Simulation summary

## wurtzite GaN co-doped with Zn (16.7% of cation sites) and Hf (16.7% of cation sites), (0001) thin film under 0% biaxial strain, one quasirandom Ga32Zn8Hf8N48 supercell
DFT-r2SCAN results
remark: not checked against measurements
lattice constant a: 3.266 Å
lattice constant c: 5.228 Å